Calculated properties

bare TiN(100) versus amorphous HfO2 with 6.7 OH per nm², initial uptake of MoO2Cl2 after the inhibitor 3-hexyne (100 Pa; a full layer wherever it stays), precursor at 10 Pa / transition-state theory on rev-vdW-DF2//r2SCAN+rVV10 (no better than guessing on published processes) (remark: this method missed its lab check on sticking probabilities; first steps on ideal surfaces, not a film's selectivity; one patch of a glass that a learned potential made; this approach missed its lab check on selectivity; uptake on TiN(100) is rough) / log10 of the uptake rate on TiN(100) over that on HfO2 at 250 °C 0.0 / log10 of the uptake rate on TiN(100) over that on HfO2 at 400 °C 0.1 / log10 of the uptake rate on TiN(100) over that on HfO2 at 550 °C 0.4